Simulation summary

At the r2SCAN level, AgAu9Pd2 (P4/mmm) shows an unscreened free-carrier plasma energy ħω_p of 7.07 eV, an unscreened plasma energy (minimum over polarisation directions) of 6.99 eV, a −Re(ε)/Im(ε) at a wavelength of 633 nm of 0.59, a fraction of incident sunlight absorbed by an opaque specimen of 30 %, a T_vis of a 10 nm film of 33 % and a bandwidth of hyperbolic dispersion of 0.00 eV. At the r2SCAN level, AlCrPt2 (P4/mmm) shows an unscreened free-carrier plasma energy ħω_p of 1.75 eV, a first (lowest) plasmon energy of 16.07 eV, a −Re(ε)/Im(ε) at a wavelength of 633 nm of 0.01, a fraction of incident sunlight absorbed by an opaque specimen of 40 %, a T_vis of a 10 nm film of 16 % and a bandwidth of hyperbolic dispersion of 0.00 eV.